Calculated properties

compound & system & method & remark & result \\
\hline
1,3-butadiene adsorbed on α-cristobalite SiO2(101) with 4.9 single silanols per nm² & coverage 0.61 per nm², intact & r²SCAN+rVV10 & - & nearest nonbonded approach of adsorbate C to surface H 2.23 Å \\
fluorinated (-111) surface of monoclinic ZrO2 with 18.0 F atoms per nm² & reaction Zr(hfac)* + 3 F* → Zr vacancy + ZrF3(hfac)(g) at a top Zr atom (originally bonded to already come out onto the surface, 6.4 Å from its site, and has 6 F), in a rebuilt form of the surface, 1.33 nm² cell & RPBE//r²SCAN+rVV10 & not checked against measurements; the surface has many rebuilt forms, and lower ones may exist; the surface is metastable, as it has a lower form & desorption energy (E_des) of the etch product -0.09 eV \\